First-principles data

cubic AuAs₂ (space group Pa3̄) by isotropic Eliashberg theory in r2SCAN -> Tc (iso. Eliashberg, r2SCAN) 0.2 K
GdFe4B (space group P6/mmm) by r2SCAN+DMFT at 600 K with a fixed double counting, paramagnetic, from the conductivity under 0.5 eV -> DMFT plasma energy from the partial conductivity sum rule with a cutoff of 0.5 eV 4.33 eV